* cleavage of the Ta–O bond by aqueous OH⁻ in the TaO(OH)2-OTaO(OH)2 cluster model of Ta2O5, 2 extra explicit H2O, [etchant] = 1 M, hydrolysis pathway: ωB97M-V/SMD//B3LYP-D4 (remark: this method missed its lab check; rough, as its top isn't a saddle; the metal has fewer neighbors than in many solids, so may react far more easily than its film; the metal may hold too few waters; ωB97M-V's barriers on metals are below measured ones; forms with a further bridge, which can be much lower, were left out) gas-phase electronic part of the Gibbs energy barrier at 25 °C 40.3 kJ/mol, continuum solvation part of the Gibbs energy barrier at 25 °C 18.0 kJ/mol, zero-point part of the Gibbs energy barrier at 25 °C -6.4 kJ/mol, thermal enthalpy part of the Gibbs energy barrier at 25 °C -0.1 kJ/mol, entropic (-TΔS) part of the Gibbs energy barrier at 25 °C -1.8 kJ/mol
* freestanding (111)-oriented ZrO2 thin film 6 cation layers thick, cut from the ferroelectric orthorhombic Pca2_1 phase, c-axis polarization, (1×2) surface cell, passivated with 2 OH⁻ at the positive polar face and 2 H⁺ at the negative polar face, 1 Si on Zr sites in a 92 Å² cell, dopants mid-film: PBEsol on r2SCAN+rVV10 geometries (remark: not checked against measurements) solution energy (taking up α-cristobalite and giving off monoclinic ZrO2) 1.900 eV per Si
* trigonal tellurium (P3121, No. 152), K_{i}: HSE06 (remark: a lower state may be missing; this method missed its lab check) highest stable charge 1 e, lowest stable charge 0.00 e
* amorphous oxide of In and Ga in the atomic ratio 3:1, Ga atom (with a share of the trapped electrons; neighbours O at 1.85, 1.88 and 1.95 Å; nearest metal In at 2.96 Å; 3.04 Å from the defect) at interstitial H (charge -1; as a hydroxyl; nearest metals Ga at 2.3 Å, In at 2.6 Å, In at 2.8 Å, Ga at 3.0 Å and In at 3.3 Å): r2SCAN (remark: not checked against measurements; a learned potential made the glass; the structure isn't a minimum in HSE06; it may ionize in a larger cell; metals trap two of the electrons, and in HSE06 such forms are almost never as stable as charge +1; includes a lasting rearrangement of the glass; without the cell's charged background, about 0.2 eV higher per unit of positive charge; with the core hole its sign may differ) initial-state Ga 1s binding-energy shift (relative to its element's mean in the defect-free film) 0.49 eV, initial-state Ga 1s binding-energy shift (relative to the same atom without the defect) 0.23 eV